Calculated properties

LAK predicts that trigonal PbSSe3Zn3 in P3m1, trigonal has a calculated smallest direct gap of 1.755 eV.

SCAN+rVV10 gives monoclinic Cs2S3Si in C2/m, monoclinic a calculated band gap of 3.4 eV.

DFT-r2SCAN gives tetragonal CaPd5Si in P4/mmm, tetragonal a volume of 16 Å³ per atom.

r²SCAN+D3(BJ) predicts that La4PSbBi2 in P2/m has a volume of 34 Å³ per atom.

PET-OMat-S (machine-learned potential) predicts that RbNa5P2 in P3m1 has a shear modulus (Hill average) of 10.30 GPa, a Young's modulus (Hill average) of 25.33 GPa, an elastic constant C11 of 40.91 GPa, an elastic constant C12 of 15.76 GPa, an elastic constant C13 of 6.84 GPa and an elastic constant C33 of 16.93 GPa.

rVV10 predicts that rhombohedral C5N4 in R3c, rhombohedral has a volume of 14 Å³ per atom.

PET-OMat-S (machine-learned potential) predicts that monoclinic ordered TiTe0.75Se0.25 in C2, monoclinic has a formation energy of -0.7 eV per atom.

DFT-r2SCAN gives SiGe in Imm2 a lattice constant a of 3.919 Å, a lattice constant b of 6.778 Å, a lattice constant c of 6.785 Å, a density of 3.712 g/cm³, a mean distance to the nearest neighbour of 2.378 Å and a shortest distance from Ge to its first shell of neighbours of 2.388 Å.